A (110) slab of SmOs4B4 in P42/n (top layer half a plane of Sm, then B) was studied in r2SCAN, where its outward relaxation of surface Sm atoms relative to the slab center equals -0.29 Å.